elementary step CH3C(CH2)CC(CH2)CH3* + * → CH3C(CH)CC(CH2)CH3* + H* on Ru(10-11) by optB88-vdW//rev-vdW-DF2 (remark: not checked against measurements) -> reaction energy with each species adsorbed separately -0.36 eV
bare (110) face of molybdenum, reaction MoOCl4 → MoOCl3* + Cl* at a full inhibitor layer of acetylacetone (enol) (bound by Hacac → C5H7O2* + ½ H2; 3.3 per nm²), 1.54 nm² periodic slab model by rev-vdW-DF2//r2SCAN+rVV10 (remark: not checked against measurements; a product has no bond to the surface, and might desorb) -> reaction energy from the separated reactants to the adsorbed products -1.33 eV